Computed values

Formula; Symmetry; Method; Result
BiF5Hg; C2/c, no. 15; r2SCAN + spin-orbit coupling; "spin splitting ΔEVB 0.00 meV; coefficient α of the SOC-induced valence-band spin splitting 0.00 eV Å; conduction-electron spin splitting 0.00 meV; spin-splitting parameter α of the conduction band 0.00 eV Å"
Cs2Sr2(CO3)3; I213; r2SCAN + spin-orbit coupling; "spin splitting ΔEVB 0.00 meV; conduction-electron spin splitting 3 meV"